| Compound | Space group | Functional | ΔH_f [eV atom⁻¹] | expt. |
|---|---|---|---|---|
| β-cristobalite SiO2 | I-42d | MACE-MPA-0 (machine-learned potential) | -2.98 | SiO2 (alpha quartz, P3121): formation enthalpy = -910.94 kJ/mol, or -3.1471 eV/atom |